First-principles data

Compound & Case & Method & Remark & Energetically favoured charge state throughout the energy gap of In$_2$O$_3$ in the bixbyite structure [e] \\
\hline
V_O near the interface of an amorphous Al$_2$O$_3$ layer on bixbyite In$_2$O$_3$(001) & d = 1.1 Å from interface 2 into a-Al$_2$O$_3$, first shell 3 Al / 1 In & HISS & one site in one model; shallow levels aren't counted; a nearby site is lower; a lower state of another sort isn't counted; a lower structure may be missing & 2 \\